Ag3 S8 Ti3 (space group R-3m), neutral Ti on the Ag site (4-fold site), 28-atom host supercell, chemical potentials taken from the elemental phases by GAM (remark: doubtful: it includes the strain energy of another functional's geometry) => formation energy E_f -2.31 eV
Ag1 Cu1 (space group Cmmm) by DFT (LDA) => density of states within about 0.2 eV of the Fermi energy 0.282 states/eV per atom